Computed values

## trigonal BaMg2P2(11-20) (space group P-3m1, #164), 11.0 Å thick film
PBE0@PBE results
conduction band minimum below the vacuum level: 2.20 eV

## SnSiO4 (space group I-4), (100) surface, 13.1 Å film
PBEsol results
conduction band minimum below the vacuum level: 5.54 eV

## tetragonal CaZnF4(001) (space group I41/a, #88), 5.5 Å thick film
LDA results
conduction band minimum below the vacuum level: 2.95 eV

## hexagonal BN (space group P-6m2, #187), freestanding sheet, 3L
r2SCAN results
conduction band minimum below the vacuum level: 0.97 eV
experiment: BN (cubic, F-43m): electron affinity -0.3 eV

## rock-salt SnTe(001) (space group Fm-3m, #225), 6.3 Å thick film
PBE results
conduction band minimum below the vacuum level: 3.27 eV
experiment: SnTe (cubic, Fm-3m): electron affinity 4.5 eV (298 K)

## rhombohedral GaAl4P3Sb2(11-20) (space group R3m, #160), 4.1 Å thick film
PBE results
conduction band minimum below the vacuum level: 3.89 eV

## monoclinic ordered Ge0.5Si0.5O2(001) (space group P21, #4), 7.0 Å thick film
PBEsol results
conduction band minimum below the vacuum level: 5.28 eV

## wurtzite CuCl(10-10) (space group P63mc, #186), 13.2 Å thick film
PBEsol results
remark: doubtful: the cells may differ in a second way, such as a distortion that only some of them made, so their differences needn't come from the stated change
conduction band minimum below the vacuum level: 3.97 eV

## rock-salt PbS(001), 11.8 Å thick film
HSE06@PBE results
conduction band minimum below the vacuum level: 3.02 eV
experiment: PbS (Fm-3m): electron affinity 4.6 eV (300 K)

## C, Ge substituting for C in a sheet, 1 in 32
HSE06 results
remark: doubtful
conduction band minimum below the vacuum level: 4.14 eV

## β-InGaO3(100), 12.7 Å thick film
PBEsol+D3 results
conduction band minimum below the vacuum level: 4.96 eV

## orthorhombic CdAs(001) (space group Pbca, #61), 8.0 Å thick film
PBEsol results
conduction band minimum below the vacuum level: 3.91 eV

## trigonal PtS2 (space group P-3m1, #164), freestanding sheet, 1 ML
HSE06 results
conduction band minimum below the vacuum level: 4.31 eV

## CsCNS, (100) thin film, ~8 Å thick, outermost S replaced by Te
PBE results
conduction band minimum below the vacuum level: 1.61 eV

## Bi2InSbTe6 (space group Cm), sheet, 1 layer
PBE+D3(BJ) results
remark: doubtful
conduction band minimum below the vacuum level: 4.70 eV

## wurtzite MgTe (space group P63mc), (10-10) surface, 7.9 Å film
LDA results
conduction band minimum below the vacuum level: 3.56 eV